First-principles data

Sr4O3 [P-43m], on the lattice of Ba4O3 by DFT-LDA → theoretical E_gap 0.00 eV
Al3Cu2Mn [Cmmm] by HSE06 hybrid DFT (remark: doubtful: it relaxed to a cell whose proportions differ from the given one's by over 8%) → theoretical E_gap 0.00 eV